Simulation summary

When PtIn$_{2}$ (C2/m, no. 12) is calculated with r²SCAN, the bare plasma frequency ω$_{pl}$ is 5.34 eV, the √⟨v_F²⟩ is 8.29 ×10⁵ m/s, the figure of merit ρ$_{0λ}$ is 15.6 ×10⁻¹⁶ Ω m², the lowest Drude plasma frequency is 4.42 eV, the max. plasma freq. is 5.76 eV and the resistivity–mean free path product along the best axis is 13.7 ×10⁻¹⁶ Ω m².

When Rh3In4 (R-3m) is calculated with r²SCAN, the bare plasma frequency ω$_{pl}$ is 4.97 eV, the √⟨v_F²⟩ is 6.10 ×10⁵ m/s, the figure of merit ρ$_{0λ}$ is 12.7 ×10⁻¹⁶ Ω m², the lowest Drude plasma frequency is 4.00 eV, the max. plasma freq. is 5.39 eV and the resistivity–mean free path product along the best axis is 10.5 ×10⁻¹⁶ Ω m².

When Y$_{5}$Ga$_{2}$As (I4/mcm, no. 140) is calculated with r²SCAN, the bare plasma frequency ω$_{pl}$ is 2.08 eV, the √⟨v_F²⟩ is 2.55 ×10⁵ m/s, the figure of merit ρ$_{0λ}$ is 31.1 ×10⁻¹⁶ Ω m², the lowest Drude plasma frequency is 1.96 eV, the max. plasma freq. is 2.29 eV and the resistivity–mean free path product along the best axis is 25.5 ×10⁻¹⁶ Ω m².

When LaMgGe2 (I41/amd) is calculated with r²SCAN, the bare plasma frequency ω$_{pl}$ is 3.03 eV, the √⟨v_F²⟩ is 5.91 ×10⁵ m/s, the figure of merit ρ$_{0λ}$ is 33.6 ×10⁻¹⁶ Ω m², the lowest Drude plasma frequency is 2.06 eV, the max. plasma freq. is 3.41 eV and the resistivity–mean free path product along the best axis is 27.5 ×10⁻¹⁶ Ω m².